Calculated properties

amorphous InGaZnO4, O atom (bonded to 1 In, 1 Ga and 1 Zn; 3.49 Å from the defect) at an O vacancy holding one H (charge +1; as H on metal; the missing O was bonded to 1 Ga and 2 Zn; nearest metals Zn at 1.8 Å, Zn at 2.6 Å, Ga at 3.5 Å, Zn at 3.6 Å and Zn at 3.6 Å) by LAK on r²SCAN geometries (remark: such values missed their lab check; a learned potential made the glass; includes a lasting rearrangement of the glass) => oxygen-17 quadrupolar coupling C_Q 4.61 MHz